{"compound": "bare Ru(0001)", "system": "Cl atom (in Cl3Ti; bonded to Ti, and to Ru of the surface; one of 2 alike) of the adsorbed product of the step TiCl4 → TiCl3* + Cl*, coverage 0.99 per nm²", "method": "PBEsol ΔSCF on r²SCAN+rVV10 geometries", "remark": "its lab check passed, but had no case like this; the product may have lower forms", "core-level Cl 2p3/2 binding energy (from the Fermi level, calibrated to one measured line) [eV]": 198.74}
{"compound": "bare NiSi(010), in the setting Pnma, whose b is the shortest axis", "system": "Cl atom (bonded to Si, and to Ni of the surface; one of 2 alike) of intact adsorbed SiH2Cl2, coverage 0.89 per nm²", "method": "RPBE ΔSCF on r²SCAN+rVV10 geometries", "remark": "its lab check passed, but had no case like this; the thin slab distorts; the surface is metastable, as it has a lower form; at best metastable, as a reacted form is lower", "core-level Cl 2p3/2 binding energy (from the Fermi level, calibrated to one measured line) [eV]": 198.59}